Calculated properties

| crystal | symmetry | method | result |
|---|---|---|---|
| zincblende tin carbide | - | r2SCAN+rVV10 | atomic volume 16.0 A^3/atom |
| Sc3ZrCo3Pd4Sn4 | R3m | DFT-PBEsol | magnetic moment per atom 0.00 μ_B/atom |